Compound, Method, Remark, Segregation energy referenced to the solute's lowest-energy site in bulk Rh (negative values favor segregation) [eV]
grain boundary diffusion of Ni along the Σ5 (310)[001] symmetric tilt grain boundary in fcc Rh, r2SCAN meta-GGA, this method missed its lab check, -0.15